Crystal	Space group	Case	Method	Result	lab value
CoNi2Cu2	I4/mmm	-	r2SCAN meta-GGA	density ρ 9.24 g/cc; signed distance to the hull of all other phases (positive above) 25 meV per atom; cohesive energy 4.35 eV atom⁻¹; N(EF) 0.61 per eV per atom	-
CaCu5-type EuCu5	-	-	r2SCAN meta-GGA	density ρ 8.58 g/cc; signed distance to the hull of all other phases (positive above) -40 meV per atom; cohesive energy 3.72 eV atom⁻¹; N(EF) 0.56 per eV per atom	-
LiAl2PN4	I-42m	-	r2SCAN meta-GGA	density ρ 3.13 g/cc; cohesive energy 5.21 eV atom⁻¹	-
cerium zirconium antimonide (CeZrSb)	I4/mmm	-	r2SCAN+rVV10	density ρ 7.19 g/cc; signed distance to the hull of all other phases (positive above) 34 meV per atom; cohesive energy 5.26 eV atom⁻¹; N(EF) 0.81 per eV per atom	-
barium magnesium silicide (BaMgSi)	P4/nmm	-	DFT (PBE)	density ρ 3.70 g/cc; signed distance to the hull of all other phases (positive above) -87 meV per atom; cohesive energy 3.05 eV atom⁻¹; N(EF) 0.10 per eV per atom	density = 3.76 g/cm³ (anti-PbFCl type, from cell volume, X-ray)
BaCd2TeO6	R3	-	r2SCAN+rVV10	density ρ 7.12 g/cc; signed distance to the hull of all other phases (positive above) 72 meV per atom; cohesive energy 4.19 eV atom⁻¹	-
lithium zinc gallium oxide (LiZn2GaO4)	Pmn2_1	-	r2SCAN meta-GGA	density ρ 5.00 g/cc; signed distance to the hull of all other phases (positive above) 1 meV per atom; cohesive energy 4.27 eV atom⁻¹	-
tantalum rhenium silicide (TaRe2Si2)	I4/mmm	-	r2SCAN meta-GGA	density ρ 14.24 g/cc; signed distance to the hull of all other phases (positive above) 12 meV per atom; cohesive energy 6.93 eV atom⁻¹; N(EF) 0.34 per eV per atom	-
B2 RhAl	Pm-3m	-	r2SCAN meta-GGA	density ρ 8.17 g/cc; signed distance to the hull of all other phases (positive above) -177 meV per atom; cohesive energy 5.68 eV atom⁻¹; N(EF) 0.22 per eV per atom	density = 8.1 g/cm³ (X-ray)
TlIF4	P4/m	-	vdW-DF-cx	density ρ 4.98 g/cc; signed distance to the hull of all other phases (positive above) 33 meV per atom	-
V4CuGe2As	I4/mcm	-	r2SCAN meta-GGA	density ρ 7.25 g/cc; cohesive energy 4.48 eV atom⁻¹; N(EF) 0.439 per eV per atom	-
cesium strontium hafnium fluoride (CsSrHfF7)	Imma	no spin	r2SCAN meta-GGA	density ρ 4.78 g/cc; cohesive energy 5.39 eV atom⁻¹	-
Li-Mg-Pd-Sn compound LiMgPdSn	F-43m	-	r2SCAN+rVV10	density ρ 6.38 g/cc; signed distance to the hull of all other phases (positive above) -57 meV per atom; cohesive energy 3.44 eV atom⁻¹; N(EF) 0.26 per eV per atom	-
lanthanum rhodium silicide (LaRh6Si4)	P-6m2	-	r2SCAN meta-GGA	density ρ 8.89 g/cc; signed distance to the hull of all other phases (positive above) -26 meV per atom; cohesive energy 6.05 eV atom⁻¹; N(EF) 0.31 per eV per atom	-
thorium nickel iodide (Th3Ni4I)	P-6m2	-	r2SCAN+rVV10	density ρ 9.72 g/cc; signed distance to the hull of all other phases (positive above) 29 meV per atom; cohesive energy 5.57 eV atom⁻¹; N(EF) 0.68 per eV per atom	-
HfGeTe	P4/nmm	-	r2SCAN+rVV10	density ρ 9.17 g/cc; signed distance to the hull of all other phases (positive above) -33 meV per atom; cohesive energy 5.20 eV atom⁻¹; N(EF) 0.19 per eV per atom	density = 9.88 g/cm³ (tetragonal, X-ray density)